Calculated properties

a free-standing (111) film of 5 cation layers cut from polar orthorhombic (Pca21) HfO2, polar axis c, with 3 H2O taken up on each face per 45 Å² cell; r2SCAN+rVV10 (remark: this method missed its lab check; includes the effect of the field from its faces' net charge); reaction energy per H2O taken up by the bare film (negative if exothermic) -1.492 eV
a free-standing (011) film of 8 cation layers cut from polar orthorhombic (Pca21) ZrO2, polar axis c, with 1 × (F⁻ added on the positive face and O replaced by F on the negative face) per 38 Å² cell; PBEsol on r2SCAN+rVV10 geometries (remark: not checked against measurements; rough, as the bare film leaves this phase); reaction energy ΔEr of the bare film with HF, releasing H2O, per pair of charges placed on the faces (negative if exothermic) -1.606 eV
unsupported 8-cation-layer Hf0.5Zr0.5O2 (112) slab cleaved from the tetragonal P42/nmc phase, planes indexed in a 3.6 × 3.6 × 5.2 Å lattice, alternating hafnium and zirconium planes, oxygen adatoms bound as peroxide at 1 per 37 Å² on each face; HSE06 on r2SCAN+rVV10 geometries (remark: not checked against measurements; rough, as the bare film leaves this phase); ΔE_rxn for bare film + O2 → surface peroxide, per O added (negative if exothermic) 0.071 eV
a free-standing (0001) film of 3 cation layers cut from wurtzite (P63mc) ZnO, 2×2 cell, with 1 × (O²⁻ added on the positive face and O²⁻ taken off on the negative face) per 36 Å² cell; r2SCAN on r2SCAN+rVV10 geometries (remark: not checked against measurements; rough, as the bare film leaves this phase); surface charge-pair formation energy E_f with respect to the clean film (per pair, negative when favoured) 2.478 eV